Computed values

Sn3Cu2Ag2Ni8Sb (I4/mmm, No. 139) by PET-OMat-S (machine-learned potential) → bulk modulus 140 GPa
V2PbO6 (C2/m, No. 12), two-dimensional (2D) nanosheet, 2L by DFT-LDA → hole mass (harmonic mean over directions) 6.574 m_e
(0 0 1) B27 TiSi surface, 9.9-Å-thick slab by GGA-PBEsol → work function 4.14 eV
(1 0 0) SnScSe2I surface (I-4m2, No. 119), 9.0-Å-thick slab by BLYP (remark: doubtful: it includes the strain energy of another functional's geometry) → surface energy 0.04 J/m2